First-principles data

Calculations on the germanium–vacancy complex (Ge_Al–V_Al) in alpha-aluminium oxide (charge -1, spin 1/2, about C1 symmetry, nucleus: Al with 6 O at 1.83 to 1.96 Å, 1.87 Å from the atom with the most spin) with hybrid DFT (HSE06) (remark: the isotropic part lacks core polarization) yield an a_iso(²⁷Al) of -24.4 MHz and a ²⁷Al anisotropic hyperfine constant b (A∥ = a + 2b) of 1.26 MHz.